Computed values

Calculations on Ru₂IrCo (space group P3m1, no. 156) ((0001) plane strained biaxially by +2%, remaining dimensions unchanged) with PBE yield a density of states within about 0.4 eV of the Fermi level of 1.082 states/eV per atom, a spin polarisation near the Fermi level of -9.57 %, a largest spin moment on one atom of 1.853 μB, an energy relative to the unstrained cell of 21.87 meV/atom and a mean in-plane stress, positive in tension of 12.33 GPa.